First-principles data

When Mg3SSe2 (Immm) is calculated with r²SCAN, the average volume per atom is 19.4 A^3/atom. When ZrNbGe2Sb2 (P4mm) is calculated with r²SCAN, the lattice parameter along the a axis is 3.773 Å, the unit-cell edge length c is 8.482 Å, the mass density is 7.878 g/cm3 and the average distance from each atom to its closest neighbor is 2.805 Å. When NaMgLa2 (Pmm2) is calculated with PBEsol, the average DOS within approximately ±0.2 eV of the Fermi level is 0.950 states/eV per atom, the mean magnitude of the group velocity on the Fermi surface is 3.688 10⁵ m/s, the GH is 11.00 GPa, the E_Hill is 28.04 GPa, the Drude ħω_p (rms average over x, y and z) is 4.349 eV and the bulk resistivity × MFP, directional mean is 13.26 10⁻¹⁶ Ω m². When In6WO12 (R-3) is calculated with r²SCAN, the static dielectric constant κ is 35.5.